First-principles data

1. decomposition of surface-bound CHCHCHC to surface-bound CCHCHC and hydrogen adatom on Ir(111): harmonic transition-state theory on rev-vdW-DF2 (remark: this method missed its lab check on barriers) log10 of the rate constant of the forward reaction in s⁻¹ at 200 °C 11.0, log10 of the rate constant of the forward reaction in s⁻¹ at 300 °C 11.4, log10 of the rate constant of the forward reaction in s⁻¹ at 400 °C 11.7, base-10 logarithm of the per-site reverse rate constant in s⁻¹ at 300 °C and unit coverages 7.8
2. elementary step cyclo[CH(CH2CH3)CH2CH2CH2CH2]* → cyclo[C(CH2CH3)CH2CH2CH2CH2]* + H* on the Ru(10-15) surface: harmonic transition-state theory on RPBE//rev-vdW-DF2 (remark: the reactant is unbound in this method, so this means little) log10 of the rate constant of the forward reaction in s⁻¹ at 200 °C 7.2, log10 of the rate constant of the forward reaction in s⁻¹ at 300 °C 8.1, log10 of the rate constant of the forward reaction in s⁻¹ at 400 °C 8.8
3. decomposition of surface-bound CH3CH(CH3)OH to surface-bound CH3C(CH3)OH and hydrogen adatom on Cu(111): harmonic transition-state theory on rev-vdW-DF2 (remark: this method missed its lab check on barriers; the saddle is mainly another motion than the bond's breaking) log10 of the rate constant of the forward reaction in s⁻¹ at 200 °C 0.4, log10 of the rate constant of the forward reaction in s⁻¹ at 300 °C 2.6, log10 of the rate constant of the forward reaction in s⁻¹ at 400 °C 4.1, base-10 logarithm of the per-site reverse rate constant in s⁻¹ at 300 °C and unit coverages 10.5, reactive sticking coefficient at 300 °C (log10) -9.3
4. the reaction Si2H6* + Cl* → SiH3SiH2* + HCl* on Si-terminated CoSi2(111): harmonic transition-state theory on optB88-vdW//rev-vdW-DF2 (remark: the same calculation in rev-vdW-DF2 missed its lab check on barriers; an adsorbed state has a lower form, perhaps behind a barrier; a lower minimum lies just before the saddle; DFT didn't follow the whole path) log10 of the forward rate coefficient in s⁻¹ per surface site at 200 °C, for unit coverages of the reactants 2.3, log10 of the forward rate coefficient in s⁻¹ per surface site at 300 °C, for unit coverages of the reactants 4.0, log10 of the forward rate coefficient in s⁻¹ per surface site at 400 °C, for unit coverages of the reactants 5.1
5. surface reaction CH3CH2OH_ads → CH3CHOH_ads + H_ads on Rh(111) with 9.9 × 10¹⁴ cm⁻² of preadsorbed CO, surface cell area 1.01 nm²: harmonic transition-state theory on r2SCAN+rVV10//rev-vdW-DF2 (remark: the same calculation in rev-vdW-DF2 missed its lab check on clean surfaces' barriers; the barrier may be too high, as the path starts above the reactants' lowest state; the barrier may be too low, as DFT didn't follow the whole path; the slab's lower magnetic state isn't used) log10 of the rate constant of the forward reaction in s⁻¹ at 200 °C 6.5, log10 of the rate constant of the forward reaction in s⁻¹ at 300 °C 7.6, log10 of the rate constant of the forward reaction in s⁻¹ at 400 °C 8.3
6. reaction Si2H6* → 2 SiH3* on Si-terminated MnP-type RhSi(011) (axes b < a < c): harmonic transition-state theory on r2SCAN+rVV10//rev-vdW-DF2 (remark: the same calculation in rev-vdW-DF2 missed its lab check on barriers; the barrier may be far too high, as the path may not begin at the reactant's lowest pose; only an estimate, as no saddle converged) log10 of the rate constant of the forward reaction in s⁻¹ at 200 °C 7.4, log10 of the rate constant of the forward reaction in s⁻¹ at 300 °C 8.6, log10 of the rate constant of the forward reaction in s⁻¹ at 400 °C 9.5, base-10 logarithm of the per-site reverse rate constant in s⁻¹ at 300 °C and unit coverages -4.9, reactive sticking coefficient at 300 °C (log10) -0.1
7. reaction Mo(C6H6)2* → Mo(cyclo[CCHCHCHCHCH])(C6H6)* + H* on Mo(111): harmonic transition-state theory on rev-vdW-DF2 (remark: this method missed its lab check on barriers) log10 of the rate constant of the forward reaction in s⁻¹ at 200 °C 8.9, log10 of the rate constant of the forward reaction in s⁻¹ at 300 °C 9.8, log10 of the rate constant of the forward reaction in s⁻¹ at 400 °C 10.3, base-10 logarithm of the per-site reverse rate constant in s⁻¹ at 300 °C and unit coverages -26.0, reactive sticking coefficient at 300 °C (log10) 0.0
8. the reaction Ta(NH3)Br3* → Ta(HBr)(NH2)Br2* on N-terminated ε-TaN(10-11): harmonic transition-state theory on RPBE//rev-vdW-DF2 (remark: only an estimate, as no saddle converged) log10 of the rate constant of the forward reaction in s⁻¹ at 200 °C -5.4, log10 of the rate constant of the forward reaction in s⁻¹ at 300 °C -2.3, log10 of the rate constant of the forward reaction in s⁻¹ at 400 °C -0.1, lg(k_rev/s⁻¹) at 300 °C 9.0
9. CH3CHCH3* → CH3CHCH2* + H* on the Si-terminated C54-TiSi2(111) surface: harmonic transition-state theory on rev-vdW-DF2 (remark: this method missed its lab check on barriers) log10 of the rate constant of the forward reaction in s⁻¹ at 200 °C -0.5, log10 of the rate constant of the forward reaction in s⁻¹ at 300 °C 1.8, log10 of the rate constant of the forward reaction in s⁻¹ at 400 °C 3.4, base-10 logarithm of the per-site reverse rate constant in s⁻¹ at 300 °C and unit coverages 5.2
10. the reaction Ni(CO)* → Ni* + CO* on Ni/Si-terminated NiSi(111) precovered with 13.0 Si per nm², 1.16 nm² cell: harmonic transition-state theory on rev-vdW-DF2 (remark: this method missed its lab check on clean surfaces' barriers; only an estimate, as no saddle converged) log10 of the rate constant of the forward reaction in s⁻¹ at 200 °C -4.0, log10 of the rate constant of the forward reaction in s⁻¹ at 300 °C -1.1, log10 of the rate constant of the forward reaction in s⁻¹ at 400 °C 0.8, base-10 logarithm of the per-site reverse rate constant in s⁻¹ at 300 °C and unit coverages 8.4
11. reaction Co(acac)* → Co(CH3C(O)CHC(CH2)O)* + H* on Al/Co-terminated CoAl(110), acac: acetylacetonate: harmonic transition-state theory on RPBE//rev-vdW-DF2 (remark: the program warned about an electronic state) log10 of the rate constant of the forward reaction in s⁻¹ at 200 °C 10.0, log10 of the rate constant of the forward reaction in s⁻¹ at 300 °C 10.7, log10 of the rate constant of the forward reaction in s⁻¹ at 400 °C 11.1, base-10 logarithm of the per-site reverse rate constant in s⁻¹ at 300 °C and unit coverages 4.6
12. reaction between adsorbed Al(CH3CH(CH2)CH3)3 and adsorbed TiI4 yielding Al(CH3CH(CH2)CH3)3I and TiI3 adsorbates on aluminum-terminated Al3Ti(110): harmonic transition-state theory on rev-vdW-DF2 (remark: this method missed its lab check on barriers) log10 of the forward rate coefficient in s⁻¹ per surface site at 200 °C, for unit coverages of the reactants 10.2, log10 of the forward rate coefficient in s⁻¹ per surface site at 300 °C, for unit coverages of the reactants 10.7, log10 of the forward rate coefficient in s⁻¹ per surface site at 400 °C, for unit coverages of the reactants 11.0, base-10 logarithm of the per-site reverse rate constant in s⁻¹ at 300 °C and unit coverages 9.6
13. decomposition of surface-bound HCO to surface-bound CO and hydrogen adatom on W(110): harmonic transition-state theory on r2SCAN+rVV10//rev-vdW-DF2 (remark: the same calculation in rev-vdW-DF2 missed its lab check on barriers) log10 of the rate constant of the forward reaction in s⁻¹ at 200 °C 4.9, log10 of the rate constant of the forward reaction in s⁻¹ at 300 °C 6.5, log10 of the rate constant of the forward reaction in s⁻¹ at 400 °C 7.6, base-10 logarithm of the per-site reverse rate constant in s⁻¹ at 300 °C and unit coverages 3.9
14. the reaction MoOCl4* + Si* → MoOCl3* + SiCl* on Si-terminated tetragonal MoSi2(112) precovered with 16.9 Si per nm², 1.24 nm² cell: harmonic transition-state theory on rev-vdW-DF2 (remark: this method missed its lab check on clean surfaces' barriers; the surface itself rearranges; the layer rearranges into a lower form than its reference; the layer has a lower arrangement that the search missed; the barrier may be too high, as the path starts above the reactants' lowest state; the barrier may be too low, as DFT didn't follow the whole path; DFT didn't follow the whole path; may be too fast, as any rise to the separated fragments isn't counted) log10 of the forward rate coefficient in s⁻¹ per surface site at 200 °C, for unit coverages of the reactants 0.6, log10 of the forward rate coefficient in s⁻¹ per surface site at 300 °C, for unit coverages of the reactants 2.8, log10 of the forward rate coefficient in s⁻¹ per surface site at 400 °C, for unit coverages of the reactants 4.3